Simulation summary

Si(100)-(2×1), with one H on each dimer atom, reaction Si-H* + SnCl4 → Si-SnCl3* + HCl, 1.18 nm² cell by r2SCAN+rVV10 => length of the new Sn-Si bond in the product 2.58 Å